1. Ti contact to 4H-SiC(0001): r²SCAN interfacial energy per unit area (γ_int) -2.19 J/m2